Simulation summary

r2SCAN+D3(BJ) predicts that AgAu (P4/mmm, tetragonal) (superlattice with 1/1 periodicity) (remark: doubtful: the k-mesh, or the interpolation on it, may be too coarse) has a density of states within about 0.4 eV of the Fermi level of 0.255 states/eV per atom.

WC predicts that ordered Hf0.5Zr0.5C (P-6m2, hexagonal) has a density of states within about 0.4 eV of the Fermi level of 0.171 states/eV per atom.